Relaxed structures from a DFT study of Nb on Hf's site next to Si on Hf's site in HfO2 (P21/c)

They can include metastable forms and reference structures, such as a clean host or a free molecule. Learned potentials proposed many of the starting structures, and made any amorphous part.

A periodic cell (Hf94NbO192Si, net moment 1 μB), relaxed in r2SCAN:
288
Lattice="11.9696 0 -10.4452 -14.469 -5.1817 -5.2226 -8.4842 10.3633 -10.4452" pbc="T T T"
O -6.547 6.43 -23.613
O -11.009 4.394 -23.041
O -4.237 6.911 -22.681
Hf -7.558 2.757 -22.435
Hf -2.506 7.991 -22.4
Si -9.995 5.324 -22.047
Hf -5.404 5.402 -21.98
O -8.722 4.33 -21.761
O -13.968 4.329 -21.675
O -6.961 1.323 -21.003
O -7.014 6.498 -21.011
O -1.853 6.531 -20.987
O -6.517 3.843 -20.758
O -1.353 9.04 -20.758
O -11.74 3.753 -20.649
O -9.95 5.908 -20.433
O -4.661 0.859 -20.082
O -4.678 6.047 -20.081
O 0.471 6.097 -20.063
Hf -8.052 4.941 -19.791
Hf -13.192 4.986 -19.805
Hf -2.935 4.984 -19.794
Hf 2.165 10.267 -19.756
Hf -5.831 2.36 -19.357
Hf -5.847 7.555 -19.373
Hf -10.993 2.363 -19.343
Hf -0.67 7.603 -19.323
O -14.38 3.468 -19.059
O -9.263 3.485 -19.093
O -4.122 3.466 -19.092
O -4.13 8.639 -19.094
O 1.115 8.701 -19.007
O -7.42 1.257 -18.394
O -2.301 1.265 -18.393
O -12.551 6.43 -18.359
O -7.429 6.411 -18.425
O -2.258 6.467 -18.396
O 2.854 6.555 -18.382
O -6.931 -1.259 -18.169
O -17.167 3.93 -18.166
O -6.936 3.918 -18.169
O -1.814 3.947 -18.161
O -1.814 9.127 -18.163
O -12.056 3.917 -18.111
O -10.174 6.773 -17.636
O -5.1 1.72 -17.475
O 0.007 1.736 -17.46
O -5.114 6.903 -17.479
O 5.149 6.935 -17.461
O -10.225 1.717 -17.45
O 0.046 6.958 -17.426
Hf -3.393 -2.364 -17.217
Hf -13.63 2.817 -17.177
Hf -8.512 2.804 -17.185
Hf -3.379 2.818 -17.19
Hf 1.733 2.82 -17.188
Hf -8.539 7.956 -17.237
Hf -3.387 7.997 -17.193
Hf 1.771 8.079 -17.097
Hf -6.292 0.218 -16.754
Hf -1.176 0.223 -16.757
Hf -16.516 5.399 -16.756
Hf -11.41 5.391 -16.759
Hf -6.285 5.396 -16.757
Hf -1.151 5.427 -16.752
Hf -11.41 0.214 -16.748
Hf 3.952 5.425 -16.747
O -9.687 -0.866 -16.476
O -4.583 -0.882 -16.471
O -19.903 4.305 -16.478
O -14.795 4.327 -16.463
O -9.693 4.291 -16.457
O -4.569 4.313 -16.479
O 0.552 4.324 -16.478
O -4.58 9.491 -16.488
O -2.722 -3.846 -15.837
O -12.98 1.334 -15.771
O -7.868 1.338 -15.781
O -2.743 1.342 -15.785
O 2.357 1.329 -15.776
O -12.975 6.518 -15.767
O -7.865 6.514 -15.808
O -2.745 6.516 -15.792
O 2.374 6.475 -15.779
O -7.376 -1.323 -15.554
O -2.27 -1.33 -15.581
O -17.59 3.846 -15.555
O 2.871 3.839 -15.559
O -7.369 3.851 -15.556
O -2.249 3.855 -15.558
O -7.384 9.027 -15.553
O -2.279 9.025 -15.556
O -12.488 3.852 -15.526
O -0.418 -4.298 -14.895
O -5.545 0.892 -14.875
O -0.445 0.85 -14.85
O 4.675 0.862 -14.85
O -10.633 6.1 -14.897
O -5.552 6.053 -14.866
O 4.695 6.061 -14.854
O -10.672 0.868 -14.845
O -15.783 6.04 -14.841
O -0.435 6.045 -14.842
Hf -8.951 -0.214 -14.574
Hf -3.838 -0.216 -14.571
Hf 1.268 -0.235 -14.57
Hf -19.161 4.977 -14.594
Hf -14.05 4.973 -14.567
Hf -8.942 4.968 -14.584
Hf -3.823 4.969 -14.584
Hf 1.292 4.96 -14.578
Hf 6.402 4.959 -14.577
Hf -3.833 10.149 -14.583
Hf -1.662 -2.807 -14.187
Hf -16.931 2.375 -14.155
Hf -6.732 7.557 -14.151
Hf -6.731 -2.782 -14.122
Hf -11.842 2.379 -14.134
Hf -6.727 2.375 -14.145
Hf -1.613 2.376 -14.149
Hf 3.497 2.37 -14.144
Hf -11.834 7.564 -14.14
Hf -1.607 7.568 -14.141
O -10.131 -1.728 -13.873
O -15.213 3.445 -13.868
O 0.118 3.44 -13.876
O -20.299 3.455 -13.867
O -5.009 3.472 -13.864
O 5.223 3.455 -13.87
O -5.012 8.642 -13.867
O 0.089 -1.753 -13.833
O -5.06 -1.642 -13.815
O -10.131 3.484 -13.846
O -10.127 8.664 -13.838
O -3.356 -3.662 -13.357
O 1.931 1.238 -13.17
O -13.411 1.255 -13.163
O -8.302 1.267 -13.17
O -3.195 1.274 -13.175
O 7.045 1.259 -13.175
O -13.4 6.444 -13.157
O -8.297 6.441 -13.178
O -3.186 6.44 -13.176
O 1.918 6.429 -13.156
O -2.657 -1.226 -12.982
O -12.922 -1.26 -12.95
O 2.403 -1.28 -12.928
O -7.831 -1.244 -12.94
O -17.995 3.92 -12.936
O -12.917 3.936 -12.921
O -7.806 3.929 -12.943
O -2.687 3.928 -12.95
O 2.423 3.919 -12.945
O -7.813 9.097 -12.913
O -0.917 -3.675 -12.329
O -6 -3.452 -12.252
O -5.984 1.724 -12.251
O 9.369 1.714 -12.272
O -5.981 6.902 -12.252
O -16.212 1.731 -12.24
O -11.103 1.74 -12.232
O -0.875 1.72 -12.246
O 4.237 1.724 -12.242
O -11.085 6.907 -12.246
O -0.886 6.915 -12.231
Hf -9.396 -2.37 -11.968
Nb -4.24 -2.401 -11.97
Hf 0.843 -2.393 -11.979
Hf -14.485 2.811 -11.959
Hf -9.377 2.816 -11.958
Hf -4.264 2.807 -11.976
Hf 0.846 2.797 -11.972
Hf 5.961 2.811 -11.966
Hf -4.258 7.985 -11.975
Hf -9.387 8.016 -11.932
Hf -2.068 0.207 -11.555
Hf -7.161 5.398 -11.554
Hf -7.172 -4.935 -11.52
Hf -17.364 0.198 -11.534
Hf -12.277 0.219 -11.535
Hf -7.149 0.208 -11.53
Hf 3.069 0.211 -11.532
Hf 8.183 0.228 -11.533
Hf -12.266 5.41 -11.518
Hf -2.043 5.396 -11.54
O -15.649 -0.871 -11.266
O -10.557 -0.853 -11.256
O -0.349 -0.917 -11.275
O 4.802 -0.866 -11.254
O -5.438 4.316 -11.252
O -0.319 4.318 -11.266
O -5.444 -0.88 -11.235
O -15.653 4.325 -11.25
O -10.542 4.333 -11.225
O -10.546 9.516 -11.217
O -8.774 -3.835 -10.56
O -13.843 1.343 -10.554
O -8.729 1.343 -10.555
O -3.621 1.337 -10.564
O 1.486 1.313 -10.567
O 6.597 1.339 -10.563
O -8.706 6.525 -10.562
O -3.613 6.513 -10.56
O -3.885 -3.701 -10.474
O -3.107 -1.309 -10.36
O 1.98 -1.356 -10.349
O -13.346 -1.337 -10.342
O -8.251 -1.329 -10.326
O -3.121 3.841 -10.338
O 1.983 3.834 -10.336
O -13.343 3.861 -10.318
O -8.231 3.86 -10.326
O -8.246 9.053 -10.225
O 8.906 0.904 -9.656
O -6.498 -4.34 -9.601
O -1.31 0.839 -9.64
O -11.536 0.874 -9.63
O -6.421 0.872 -9.63
O 3.798 0.851 -9.634
O -1.309 6.031 -9.627
O -6.401 6.058 -9.641
Hf -14.906 -0.215 -9.36
Hf -9.812 -0.207 -9.355
Hf -4.706 -0.236 -9.37
Hf 0.395 -0.25 -9.375
Hf 5.539 -0.208 -9.354
Hf -4.676 4.948 -9.367
Hf 0.418 4.959 -9.359
Hf -9.79 5.001 -9.343
Hf -2.548 -2.853 -9.021
Hf -12.705 -2.813 -8.939
Hf -7.611 -2.803 -8.918
Hf -12.694 2.387 -8.914
Hf -7.592 2.379 -8.926
Hf -2.479 2.353 -8.933
Hf 2.623 2.36 -8.926
Hf -7.521 7.542 -8.938
O -0.761 -1.813 -8.727
O -16.098 -1.721 -8.66
O -0.757 3.437 -8.661
O -10.987 -1.721 -8.648
O -5.893 -1.72 -8.627
O -10.977 3.482 -8.639
O -5.869 3.462 -8.646
O 1.05 1.231 -7.961
O -4.042 6.431 -7.952
O -9.18 -3.922 -7.944
O -4.057 1.242 -7.949
O -9.167 1.278 -7.947
O 6.152 1.272 -7.949
O -3.55 -1.292 -7.754
O 1.52 -1.283 -7.73
O -13.785 -1.25 -7.733
O -8.69 -1.239 -7.71
O -3.552 3.918 -7.729
O -8.675 3.98 -7.722
O -11.965 -3.462 -7.044
O -6.873 -3.44 -7.002
O -6.865 1.743 -7.016
O -1.74 1.707 -7.036
O 3.348 1.728 -7.022
Hf -0.017 2.794 -6.761
Hf -10.249 -2.372 -6.748
Hf -5.141 -2.378 -6.747
Hf -5.132 2.808 -6.748
Hf -13.129 -4.96 -6.321
Hf -8.034 0.224 -6.304
Hf -2.928 0.202 -6.33
Hf 2.181 0.202 -6.32
O -1.224 -0.922 -6.054
O -11.436 -0.879 -6.021
O -6.309 -0.855 -6.031
O -6.297 4.328 -6.036
O 0.614 1.327 -5.355
O -9.599 -3.844 -5.337
O -4.492 1.33 -5.342
O -9.116 -1.334 -5.097
O -3.997 -1.335 -5.117
O -3.99 3.841 -5.116
O -2.173 0.864 -4.445
O 2.923 0.858 -4.424
Hf -5.571 -0.216 -4.134
Hf -0.46 -0.224 -4.142
Hf -8.459 -2.807 -3.698
Hf -3.35 2.365 -3.711
O -6.741 -1.728 -3.417
O 0.195 1.252 -2.754
O -4.431 -1.254 -2.493

A periodic cell (Hf94NbO192Si, charge -1, net moment 2 μB), relaxed in r2SCAN:
288
Lattice="11.9696 0 -10.4452 -14.469 -5.1817 -5.2226 -8.4842 10.3633 -10.4452" pbc="T T T"
O -6.553 6.434 -23.622
O -11.199 3.865 -23.404
O -4.247 6.903 -22.69
Hf -7.662 2.831 -22.41
Hf -2.525 7.986 -22.417
Hf -5.427 5.398 -21.979
Nb -10.658 5.389 -21.889
O -14.012 4.336 -21.778
O -8.86 4.287 -21.681
O -6.994 1.342 -21.011
O -7 6.508 -21.008
O -1.884 6.512 -20.995
O -12.412 6.333 -20.861
O -6.51 3.853 -20.779
O -1.399 9.023 -20.792
O -11.932 3.929 -20.639
Si -13.455 4.91 -20.287
O -4.68 0.872 -20.082
O -4.687 6.042 -20.078
O 0.429 6.034 -20.067
O -9.832 6.056 -20.072
Hf -8.104 4.967 -19.822
Hf -2.964 4.96 -19.799
Hf 2.154 10.134 -19.785
Hf -5.863 2.379 -19.369
Hf -5.873 7.549 -19.377
Hf -0.751 7.55 -19.378
Hf -11.018 2.433 -19.339
O -14.167 3.672 -19.236
O -9.259 3.461 -19.087
O -4.133 3.452 -19.086
O -4.146 8.628 -19.104
O 0.954 8.636 -19.1
O -7.413 1.255 -18.396
O -2.313 1.252 -18.387
O -7.429 6.433 -18.396
O -2.321 6.435 -18.39
O 2.785 6.424 -18.388
O -12.508 6.434 -18.253
O -6.94 -1.256 -18.162
O -17.131 3.937 -18.187
O -6.937 3.924 -18.17
O -1.818 3.925 -18.163
O -1.849 9.109 -18.196
O -11.863 3.788 -17.961
O -10.182 1.671 -17.488
O -5.113 1.729 -17.46
O -0.004 1.727 -17.458
O -5.123 6.91 -17.467
O -0.009 6.918 -17.478
O 5.114 6.892 -17.485
O -10.185 6.877 -17.447
Hf -3.39 -2.378 -17.174
Hf -8.509 2.808 -17.193
Hf -3.391 2.808 -17.186
Hf 1.728 2.802 -17.189
Hf -13.542 2.894 -17.211
Hf -8.513 7.987 -17.2
Hf -3.411 7.981 -17.203
Hf 1.726 7.979 -17.206
Hf -11.399 0.227 -16.765
Hf -6.288 0.217 -16.754
Hf -16.504 5.399 -16.758
Hf -6.294 5.391 -16.756
Hf -1.17 5.403 -16.762
Hf -1.18 0.21 -16.746
Hf -11.409 5.387 -16.74
Hf 3.945 5.405 -16.748
O -9.689 -0.883 -16.467
O -4.569 -0.871 -16.466
O -19.899 4.315 -16.492
O -14.784 4.329 -16.476
O -9.637 4.32 -16.454
O -4.548 4.334 -16.483
O 0.558 4.327 -16.487
O -4.562 9.513 -16.493
O -2.756 -3.857 -15.759
O -7.856 1.334 -15.779
O -2.748 1.339 -15.774
O 2.37 1.331 -15.78
O -12.955 1.373 -15.797
O -7.843 6.519 -15.771
O -2.717 6.541 -15.781
O 2.389 6.545 -15.793
O -12.988 6.521 -15.71
O -7.371 -1.334 -15.557
O -17.591 3.846 -15.565
O 2.859 3.847 -15.554
O -2.241 3.859 -15.553
O -7.363 9.036 -15.553
O -2.259 9.051 -15.58
O -2.258 -1.341 -15.541
O -7.335 3.845 -15.546
O -12.503 3.876 -15.49
O -0.429 -4.318 -14.871
O -10.661 0.872 -14.858
O -0.437 0.864 -14.851
O 4.68 0.857 -14.858
O -15.788 6.049 -14.855
O -5.531 6.056 -14.856
O -0.394 6.094 -14.883
O 4.671 6.064 -14.859
O -5.549 0.855 -14.845
O -10.649 6.049 -14.83
Hf -8.942 -0.212 -14.582
Hf -3.83 -0.24 -14.56
Hf 1.283 -0.227 -14.583
Hf -19.17 4.963 -14.586
Hf -14.063 4.974 -14.553
Hf -8.931 4.963 -14.575
Hf -3.808 4.986 -14.581
Hf 1.301 4.965 -14.583
Hf 6.379 4.979 -14.58
Hf -3.833 10.15 -14.581
Hf -6.73 -2.804 -14.154
Hf -1.526 7.625 -14.184
Hf -1.619 -2.845 -14.098
Hf -16.956 2.377 -14.146
Hf -11.837 2.38 -14.139
Hf -6.709 2.376 -14.141
Hf -1.612 2.374 -14.145
Hf 3.501 2.364 -14.146
Hf -11.836 7.549 -14.129
Hf -6.722 7.557 -14.148
O -10.131 -1.715 -13.865
O 0.096 -1.728 -13.878
O -20.344 3.455 -13.875
O -10.109 3.454 -13.859
O -4.978 3.457 -13.872
O 0.11 3.465 -13.876
O 5.219 3.453 -13.87
O -10.112 8.64 -13.859
O -4.993 8.643 -13.876
O -5.01 -1.744 -13.85
O -15.243 3.465 -13.849
O -13.41 1.258 -13.173
O -8.288 1.26 -13.168
O -3.18 1.254 -13.169
O 1.916 1.256 -13.172
O 7.045 1.252 -13.176
O -8.284 6.445 -13.16
O 1.931 6.431 -13.18
O -3.122 6.48 -13.202
O -3.26 -3.933 -13.135
O -13.413 6.434 -13.137
O 2.411 -1.258 -12.955
O -12.921 -1.252 -12.942
O -7.816 -1.251 -12.949
O -2.711 -1.273 -12.925
O -18.035 3.925 -12.945
O -12.925 3.921 -12.916
O -7.795 3.928 -12.939
O 2.424 3.92 -12.944
O -2.678 3.951 -12.947
O -7.796 9.109 -12.944
O -0.879 -3.462 -12.254
O -16.207 1.71 -12.257
O 4.232 1.714 -12.251
O -5.962 6.904 -12.254
O -0.804 6.976 -12.33
O -6.057 -3.439 -12.242
O -11.096 1.724 -12.239
O -5.977 1.736 -12.233
O -0.885 1.732 -12.238
O 9.352 1.728 -12.236
O -11.098 6.909 -12.226
Hf -9.391 -2.353 -11.976
Hf 0.805 -2.402 -11.979
Hf -14.495 2.808 -11.961
Hf -9.367 2.805 -11.967
Hf -4.245 2.815 -11.97
Hf 0.847 2.809 -11.971
Hf 5.955 2.804 -11.973
Hf -9.373 7.993 -11.964
Hf -4.245 7.995 -11.986
Hf -4.281 -2.446 -11.934
Hf -7.27 -4.944 -11.604
Hf -2.005 5.452 -11.576
Hf -17.398 0.221 -11.535
Hf -12.276 0.221 -11.529
Hf -7.143 0.211 -11.532
Hf -2.056 0.198 -11.536
Hf 3.035 0.21 -11.539
Hf 8.18 0.215 -11.534
Hf -12.273 5.394 -11.52
Hf -7.15 5.404 -11.531
O -15.671 -0.867 -11.252
O -10.551 -0.858 -11.254
O -5.431 -0.869 -11.263
O -0.33 -0.857 -11.259
O 4.768 -0.868 -11.269
O -10.547 4.313 -11.253
O -5.428 4.319 -11.266
O -0.306 4.351 -11.284
O -10.552 9.499 -11.252
O -15.675 4.309 -11.248
O -8.719 -3.839 -10.558
O -13.845 1.333 -10.555
O -8.723 1.33 -10.556
O -3.622 1.316 -10.561
O 1.479 1.341 -10.56
O 6.599 1.331 -10.568
O -8.731 6.515 -10.552
O -3.602 6.516 -10.586
O -3.148 -1.434 -10.329
O -13.356 -1.331 -10.329
O -8.23 -1.348 -10.335
O 1.97 -1.341 -10.334
O -13.359 3.843 -10.32
O -8.232 3.843 -10.332
O -3.108 3.85 -10.348
O 1.979 3.854 -10.331
O -8.238 9.03 -10.337
O -6.354 -4.409 -9.68
O -1.284 6.085 -9.678
O -6.42 0.84 -9.619
O -1.328 0.85 -9.63
O -11.53 0.86 -9.627
O 3.786 0.864 -9.641
O 8.902 0.852 -9.625
O -6.412 6.045 -9.642
Hf -14.934 -0.219 -9.354
Hf -9.794 -0.225 -9.355
Hf -4.688 -0.24 -9.358
Hf 5.501 -0.224 -9.386
Hf -9.807 4.955 -9.354
Hf -4.688 4.965 -9.37
Hf 0.42 4.979 -9.369
Hf 0.385 -0.245 -9.349
Hf -2.558 -2.896 -8.87
Hf -12.711 -2.805 -8.919
Hf -7.541 -2.844 -8.933
Hf -12.707 2.366 -8.916
Hf -7.587 2.369 -8.921
Hf -2.484 2.375 -8.93
Hf 2.616 2.373 -8.925
Hf -7.604 7.56 -8.92
O -5.846 -1.768 -8.663
O -5.863 3.451 -8.656
O -0.758 3.47 -8.66
O -16.104 -1.721 -8.632
O -10.984 -1.726 -8.65
O -0.791 -1.736 -8.632
O -10.983 3.445 -8.645
O -9.157 -3.927 -7.961
O -4.053 1.258 -7.953
O 6.123 1.262 -7.973
O -4.05 6.435 -7.961
O -9.163 1.245 -7.945
O 1.048 1.253 -7.948
O -13.79 -1.26 -7.714
O -8.651 -1.275 -7.738
O 1.55 -1.257 -7.725
O -3.564 -1.247 -7.713
O -8.67 3.916 -7.721
O -3.558 3.926 -7.726
O -11.963 -3.458 -7.03
O -6.856 -3.457 -7.031
O -6.854 1.731 -7.02
O -1.742 1.732 -7.028
O 3.361 1.733 -7.022
Hf -10.237 -2.377 -6.758
Hf -5.098 -2.425 -6.739
Hf -5.129 2.808 -6.748
Hf -0.025 2.814 -6.749
Hf -13.143 -4.962 -6.307
Hf -8.014 0.203 -6.314
Hf -2.918 0.217 -6.313
Hf 2.185 0.219 -6.316
O -11.418 -0.866 -6.041
O -6.295 -0.867 -6.044
O -1.192 -0.858 -6.027
O -6.306 4.316 -6.036
O -9.604 -3.847 -5.345
O -4.488 1.336 -5.339
O 0.621 1.343 -5.333
O -9.108 -1.337 -5.12
O -3.981 -1.339 -5.106
O -4 3.85 -5.109
O -2.177 0.872 -4.407
O 2.935 0.869 -4.416
Hf -5.565 -0.228 -4.146
Hf -0.458 -0.217 -4.132
Hf -8.476 -2.806 -3.7
Hf -3.359 2.378 -3.697
O -6.744 -1.733 -3.426
O 0.186 1.258 -2.715
O -4.435 -1.259 -2.499
